Computed values

Within DD-r²SCANH with spin-orbit coupling, ordered Mg0.25Cd0.75Se (I-42m) is found to have a smallest vertical gap relative to the band gap E_g, both from DD-r2SCANH of 0.00 eV.
Within r²SCAN+U, FeO (I-4m2) is found to have a crystallographic density D_x of 4.98 g/cm³ and a decomposition energy (negative if stable) of 69 meV atom⁻¹. In experiments on FeO (Fm-3m), the density is 5900 kg/m³, or 5.9 g/cm³ (293 K).
Within PBE, NbPtSn (F-43m) is found to have a mean atomic volume of 20.9 Å³ per atom.
Fr3AlCl6 (C2/m) was studied in r²SCAN+rVV10, where its crystallographic density D_x equals 4.51 g/cm³.
Within r²SCAN+rVV10, LiClO4·H2O (P1) is found to have a calculated E_gap of 6.60 eV.
ScRhPt2 (P4/mmm) was studied in r2SCAN, where its net magnetization equals 0.00 μ_B/atom.
LuMgV2O6 (P1) was studied in r²SCAN+U, where its crystallographic density D_x equals 6.19 g/cm³.
Sr2ScO3I (P4/nmm) was studied in r²SCAN+rVV10, where its crystallographic density D_x equals 4.84 g/cm³, its decomposition energy (negative if stable) equals -9 meV atom⁻¹ and its cohesive energy (E_coh) equals 5.75 eV per atom.
Within r²SCAN+U, Sr2NiOsO6 (I4/m) is found to have a max. atomic moment of 1.74 μB, a volume magnetization μ_0M of 0.38 T, a magnitude of the spin polarisation of the Fermi-level density of states of 100 % and an energetic preference for ferromagnetism over the lowest-lying alternative ordering of 23 meV per magnetic atom.
BaAgFe4O8 (C2/m) was studied in r²SCAN+U, where its max. atomic moment equals 3.65 μB, its volume magnetization μ_0M equals 0.06 T and its energetic preference for ferromagnetism over the lowest-lying alternative ordering equals -250 meV per magnetic atom.
KB2O3F (P3) was studied in r2SCAN, where its formation energy per atom equals -2.71 eV per atom.
Within r2SCAN, LiMn2Te2I (Cmc21) is found to have a max. atomic moment of 4.38 μB, a volume magnetization μ_0M of 0.00 T and an energetic preference for ferromagnetism over the lowest-lying alternative ordering of -61 meV per magnetic atom.
(As4S6)(AsCl3)(SCl4) (P1) was studied in r²SCAN+D4, where its net magnetization equals 0.00 μ_B/atom.
Within r2SCAN, Na8Pd9Pb3 (R-3m) is found to have a net magnetization of 0.00 μ_B/atom.
Within HSE06, Li2Fe3VO8 (Amm2) is found to have a mean atomic volume of 10.6 Å³ per atom.
Within PBE, cubic Mn3Sb (Pm-3m) is found to have a crystallographic density D_x of 8.14 g/cm³, a decomposition energy (negative if stable) of 122 meV atom⁻¹, a cohesive energy (E_coh) of 3.49 eV per atom and an electronic DOS g(E_F) of 0.89 per eV per atom.